Calculated properties

Cr3Si (space group Fm-3m, No. 225), point defect Mo_{Cr} (next to 4 Cr and 4 Si), on 1 of 24 sublattice sites; PBEsol; energy of substitution: 0.54 eV